First-principles data

According to MACE-MPA-0 (machine-learned potential), CsK4CuO2Se (P4/mmm) has a bulk modulus B0 of 20 GPa.
According to SevenNet-0 (machine-learned potential), Bi3O4I (P4/mmm) has a bulk modulus B0 of 49 GPa.
According to DFT-PBEsol, Hf3Ta3Sn2 (R32) has a bulk modulus B0 of 140 GPa.
According to DFT-PBEsol, LaInSe2 (P2_1) (remark: doubtful: it relaxed to a cell whose proportions differ from the given one's by over 8%) has a bulk modulus B0 of 50 GPa.
According to DFT-PBEsol, Ca2Bi3 (Immm) has a bulk modulus B0 of 42 GPa.
According to PBEsol+SOC, CsAcF4 (P4/mmm) has a bulk modulus B0 of 51 GPa.
According to DFT-PBEsol, Zn3Se2Te (C222) has a bulk modulus B0 of 66 GPa.
According to DFT-PBEsol, Sr2LuAgF8 (I4/mmm) has a bulk modulus B0 of 80 GPa.
According to DFT-PBEsol, Gd3Na2InS6 (C2/m) has a bulk modulus B0 of 45 GPa.
According to PET-OMAD-S (machine-learned potential), MgZrP2 (R-3m) has a bulk modulus B0 of 86 GPa.
According to SevenNet-0 (machine-learned potential), CuPtF6 (R-3) has a bulk modulus B0 of 32 GPa.
At the DFT (r2SCAN) level, palladinite (PdO) shows a bulk modulus B0 of 181 GPa.
At the PET-OMat-S (machine-learned potential) level, Ti3PtCo2 (P4/mmm) shows a bulk modulus B0 of 171 GPa.
At the DFT-PBEsol level, Pd4Te (P-42_1c) shows a bulk modulus B0 of 157 GPa.
At the DFT-PBEsol level, NaTlS (P3m1) shows a bulk modulus B0 of 18 GPa.
According to DFT-PBEsol, Ta3Nb5 (P4/mmm) has a bulk modulus B0 of 193 GPa.
At the hybrid DFT (HSE06) level, SrCaPd2Ga2 (P-3m1) shows a bulk modulus B0 of 56 GPa.
According to MACE-MPA-0 (machine-learned potential), PbGeSi6 (Cm) has a bulk modulus B0 of 72 GPa.
At the DFT-PBEsol level, Ta2NbIrNi2 (I4mm) shows a bulk modulus B0 of 239 GPa.
According to DFT (r2SCAN), Ca2HfZrP4 (P2/m) has a bulk modulus B0 of 87 GPa.
According to PET-MAD-S 1.6 (machine-learned potential), Zn8S5Te3 (P3m1) has a bulk modulus B0 of 62 GPa.
At the PET-OMAD-S+D3(BJ) (machine-learned potential) level, MgLu2HfO6 (R-3) shows a bulk modulus B0 of 152 GPa.
According to MACE-MPA-0 (machine-learned potential), TiSi2S6 (P-31m) has a bulk modulus B0 of 86 GPa.
According to PET-OMat-S (machine-learned potential), LiCuZn2 (Immm) has a bulk modulus B0 of 77 GPa.
According to DFT-PBEsol, In3Al2Bi2 (C2/m) has a bulk modulus B0 of 52 GPa.
At the PET-OMAD-S (machine-learned potential) level, BaBi2O6 (P-31m) shows a bulk modulus B0 of 70 GPa.
At the SevenNet-l3i5 (machine-learned potential) level, Sr2CaGaN3 (P4/mmm) shows a bulk modulus B0 of 61 GPa.
According to MACE-MPA-0 (machine-learned potential), BaBiAsO6 (P312) has a bulk modulus B0 of 81 GPa.
According to DFT-PBEsol, Cd5S4Te (P3m1) has a bulk modulus B0 of 55 GPa.
According to PET-OMat-S (machine-learned potential), SrCaSn2TeS3 (Pm) has a bulk modulus B0 of 28 GPa.
According to PET-OMat-S (machine-learned potential), LiMg2Ir3Ni3Ga3 (Imm2) has a bulk modulus B0 of 151 GPa.
At the DFT-PBEsol level, CdSrBiAsO6 (R3) shows a bulk modulus B0 of 138 GPa.